At the diffusion Monte Carlo on cohesion (with LDA's fixed nodes, against r2SCAN) level, the lithium calcium phosphide LiCaP (Pnma) shows a ΔE_coh (DMC − DFT) of -0.12 eV atom⁻¹.
According to diffusion Monte Carlo on cohesion (with LDA's fixed nodes, against r2SCAN+rVV10), beta-tellurium(VI) oxide has a ΔE_coh (DMC − DFT) of -0.48 eV atom⁻¹.
According to diffusion Monte Carlo on cohesion (with LDA's fixed nodes, against r2SCAN+rVV10), As2Se2S (R-3m) has a ΔE_coh (DMC − DFT) of -0.29 eV atom⁻¹.
According to diffusion Monte Carlo on cohesion (with LDA's fixed nodes, against r2SCAN+rVV10), AlHSiSr (P3m1) has a ΔE_coh (DMC − DFT) of -0.24 eV atom⁻¹.
At the diffusion Monte Carlo on cohesion (with LDA's fixed nodes, against r2SCAN+rVV10) level, Y4SbO4Br (Cmmm) shows a ΔE_coh (DMC − DFT) of -0.02 eV atom⁻¹.
According to diffusion Monte Carlo on cohesion (with LDA's fixed nodes, against r2SCAN+rVV10), Ca3AsN (Pm-3m) has a ΔE_coh (DMC − DFT) of -0.40 eV atom⁻¹.
At the diffusion Monte Carlo on cohesion (with LDA's fixed nodes, against r2SCAN) level, perovskite yttrium orthoscandate shows a ΔE_coh (DMC − DFT) of 0.04 eV atom⁻¹.
At the diffusion Monte Carlo on cohesion (with LDA's fixed nodes, against r2SCAN) level, ClF2Na (C2/m) shows a ΔE_coh (DMC − DFT) of -0.10 eV atom⁻¹.